DFT results

* Ta adatom on a free-standing 1H-MoS2 monolayer with a V_S2 column vacancy (top and bottom S of the same column missing), at the saddle point for penetration through the sheet: r2SCAN+rVV10 energy cost of deforming the sheet 4.94 eV
* one gallium atom on an unsupported 1H-phase MoS2 monolayer with one sulfur vacancy on the upper side, at the saddle point for penetration through the sheet: r2SCAN+rVV10 energy cost of deforming the sheet 6.40 eV
* one Ti atom on free-standing monolayer 1T-PtSe2 with one Pt vacancy, at the transition state for passing through: r2SCAN+rVV10 energy cost of deforming the sheet 2.32 eV
* one Co atom on defect-free freestanding single-layer 1T-TiS2, at the saddle point for penetration through the sheet: r2SCAN+rVV10 energy cost of deforming the sheet 2.10 eV